First-principles data

crystal  symmetry  case  method  remark  result
trigonal Zr6O2N (0001) surface  P-31m, No. 162  slab: large  RPBE  -  Ead of H using RPBE -0.826 eV
monoclinic MoTaO5  C2/c, No. 15  -  r²SCAN+U+rVV10  -  D_calc 7.04 g/cc; decomposition energy ΔEd (compound minus competing phases) 49 meV atom⁻¹
Lu4InN3  P63/mmc  (0001) surface  r2SCAN meta-GGA  on the Lu side of (0001), nearest to Lu  r²SCAN barrier height Eb for dissociative chemisorption of gaseous H2 0.197 eV; r2SCAN TS energy for H2 dissociation relative to the gas-phase molecule and clean surface 0.20 eV
monoclinic SnSi23Se48  C2, No. 5  -  rev-vdW-DF2  -  net spin moment 0.0 Bohr magnetons per atom
SrInAlTe4  I222  (010) surface, slab: large  the study of adsorption in HSE06 (starting from r²SCAN's structures)  -  H adsorption energy (HSE06) 1.24 eV
Ca4TbO(BO3)3  Cm  -  r2SCAN meta-GGA  -  D_calc 3.81 g/cc; decomposition energy ΔEd (compound minus competing phases) 1 meV atom⁻¹
tetragonal CuSrTeF  P4/nmm, No. 129  -  r²SCAN+rVV10  -  formation energy per atom -2.1 eV/atom
orthorhombic Pd2TmSi  Pnma, No. 62  -  r2SCAN meta-GGA  4f moments left out  net spin moment 0.0 Bohr magnetons per atom